Computed values

## adsorbate-free Rh(111), surface Rh atom (bonded to 9 Rh, and to O of the adsorbate; 0.1 Å above the adsorbate-free surface's top heavy atom; one of 4 alike) beside reacted H2O2 (split into O (on Rh) and H2O (on Rh)), adsorbed at an areal density of 1.01/nm²
r2SCAN on r2SCAN+rVV10 geometries results
remark: other products may be lower
ground-state Bader charge of Rh: 0.15 e
atoms-in-molecules (AIM) charge on Rh with the core vacancy present and its charge counted: 0.02 e
range (max − min) of Rh 3d5/2 shifts over like atoms in the initial-state approximation: 0.14 eV